Task: estimate the r2SCAN meta-GGA result for K3Cu3W2S7 [P21] (temperature: 300, doping: 20).
Answer: N$_v$*K* for electrons (n = 10²⁰ cm⁻³, T = 300 K) 2.7, best-to-worst-axis S²σ ratio at room temperature, at the electron concentration that maximises the best-axis S²σ 205.8, Fermi surface complexity factor at room temperature for a hole concentration of 10²⁰ cm⁻³ 4.0, p-type power factor anisotropy at room temperature (best-axis peak over worst-axis value at the same doping) 1000 and two-signed Seebeck coefficient S (T = 300 K) 0.0 μV K⁻¹

Q: What does r2SCAN meta-GGA give for Hf$_5$Ir$_2$Cu$_3$AlSn$_4$ [P1] (temperature: 300, doping: 20)?
A: The N$_v$*K* for electrons (n = 10²⁰ cm⁻³, T = 300 K) is 2.8, the best-to-worst-axis S²σ ratio at room temperature, at the electron concentration that maximises the best-axis S²σ is 3.6, the Fermi surface complexity factor at room temperature for a hole concentration of 10²⁰ cm⁻³ is 2.6, the p-type power factor anisotropy at room temperature (best-axis peak over worst-axis value at the same doping) is 1.1 and the two-signed Seebeck coefficient S (T = 300 K) is 0.0 μV K⁻¹.